DFT results

At the r2SCAN level, TlB2F7 (space group Pa-3) shows a volume per atom of 14.8 A^3/atom.

At the HSE06 level, K2Te3 (space group Pmmn) shows a calculated smallest direct band-gap energy E_g,dir of 1.26 eV.

At the r2SCAN level, IrAsS (space group Pca2_1) shows a crystallographic density D_x of 10.13 g/cc, a signed distance to the hull of all other phases (positive above) of -167 meV/atom and a cohesive energy (E_coh) of 5.02 eV atom⁻¹. As measured, IrAsS (pyrite type, Pa-3) has a density of 10.23 g/cm³ (298 K, X-ray density).

At the PBE level, Mn4Pt4N (space group P4/mmm) shows a largest local moment of 3.50 μ_B, a J_s of 0.00 T, a magnitude of the spin polarisation of the Fermi-level density of states of 0.0 % and a magnetic energy difference ΔE = E_other − E_FM (lowest-energy other order) of -276 meV per magnetic atom.

At the r2SCAN level, RuSi2P4 (space group P1) shows a total magnetic moment per atom of 0.00 μB per atom.

At the PBEsol level, NaLiS (space group P4/nmm) shows a fraction of the positive thermal expansion canceled by negative-Grüneisen modes at 300 K (PBEsol) of 0.0 %.

At the r2SCAN+U level, Li2FeO3 (space group C2/c) shows a total magnetic moment per atom of 0.00 μB per atom.

At the r2SCAN+rVV10 level, Mn2SeS (space group Cmc2_1) shows a largest local moment of 4.11 μ_B, a J_s of 0.00 T and a magnetic energy difference ΔE = E_other − E_FM (lowest-energy other order) of -235 meV per magnetic atom.

At the DD-r2SCANH level, BeSiO3 (space group P4_122) shows a calculated energy gap of 9.60 eV.

At the r2SCAN+U level, MgV3O6 (space group P1) shows a largest local moment of 1.48 μ_B, a J_s of 0.58 T and a magnetic energy difference ΔE = E_other − E_FM (lowest-energy other order) of 15 meV per magnetic atom.

According to HSE06, LiSiBO4 (space group I-4) has a ΔE_f of -2.62 eV atom⁻¹.

At the r2SCAN level, ScRu4Si3 (space group P4/mmm) shows a total magnetic moment per atom of 0.00 μB per atom.